First-principles data

- fluorinated bixbyite In2O3(111), with 10.1 F per nm², recoil ejection of O from the surface, kick along the outward normal to the O atom, which has 4 O-In bonds to the surface and lies 2.36 Å below the highest atom, 1.78 nm² cell at 0 K, one trajectory after a recoil of 8.522 eV: r2SCAN molecular dynamics maximum restoring force F_max on O 4.76 eV/Å, vertical rise Δz of O at maximum force 1.69 Å, ejection angle from the surface normal as the O clears the surface 27 degrees, lateral kinetic energy of the O atom as it clears the surface 0.10 eV, instantaneous kinetic energy of the substrate atoms as the O breaks clear 0.89 eV, maximum substrate atom displacement at the moment of O escape 0.53 Å